DFT results

Formula	Space group	System	Theory	Remark	Result	lab value
CaPd2As2 (calcium palladium arsenide)	Pccn, No. 56	(032) surface plane	r²SCAN	-	surface energy γ 0.64 J/m^2	-
GdAgGe28Te6Se24	Pm, No. 6	-	r²SCAN	the magnetic order is undecided	maximum local magnetic moment 6.99 μ_B; net magnetization 0.05 T; energy change from FM to the most stable non-FM ordering 0.0 meV per magnetic atom	-
Li2WO4	I-4	-	HSE	-	calculated band gap 6.53 eV	Li2WO4 (R-3): optical gap 3.5 eV (indirect-transition Tauc fit, Kubelka-Munk Tauc plot)
Mg3CTe	Pm-3m	(210) surface	r2SCAN+rVV10	-	surface energy γ 1.14 J/m^2	-
Mn-Ir-Au-Al compound Mn4Ir5Au3Al2	P4mm, No. 99	-	r²SCAN	-	formation energy per atom -0.50 eV/atom	-
Mg2TiO2N	I4/mmm	-	r2SCAN+rVV10	-	crystallographic density Dx 4.21 g/cm3; energy relative to competing phases 144 meV/atom; cohesion energy 5.73 eV/atom; DOS at the Fermi level 0.19 per eV per atom	-
Pr-Co-Sn compound PrCoSn2	P21/m, No. 11	(010) surface plane	r²SCAN	-	surface energy γ 0.88 J/m^2	-
Cs18Ti4O17	P-1	-	HSE	-	calculated band gap 1.88 eV	-